Simulation summary

SrThBr6 (Pmma), sheet, 1 layer | HLE17 | E_vac − E_CBM 6.69 eV
Ga6 S2 Se1 Te3 (Cm), 2D sheet, layer count 1 | HSE12s (remark: doubtful) | E_vac − E_CBM 3.30 eV
Br1 N1 Zn2 (Pna2₁), (100) surface, 12.4 Å thick | SOGGA | E_vac − E_CBM 4.05 eV
Cu1 Rb2 Se4 Ta1 (Fddd), (010) surface, 10.4 Å thick | HISS | E_vac − E_CBM 2.94 eV